First-principles data

crystal, space group, theory, incompressibility [GPa]
Sc8As4Se3, "C2/m, no. 12", DFT-r2SCAN, 82
Ca3BiN, "P6_3/mmc, no. 194", r2SCAN+rVV10, 52